Computed values

r2SCAN+rVV10 gives the CuAlTe₂ (001)/monoclinic Ga₂O₃ (100) interface a work of separation of 0.188 J m-2, a shortest distance across the interface of 3.25 Å and an interfacial dipole shift of -0.366 eV.